DFT results

| crystal | symmetry | system | functional | density of states within about 0.4 eV of the Fermi level [states/eV per atom] |
|---|---|---|---|---|
| AgLa2P4Pd3 | P-4m2, #115 | Va_Pd^{0} center (4-fold site), 40-atom cell | DFT (PBEsol) | 0.330 |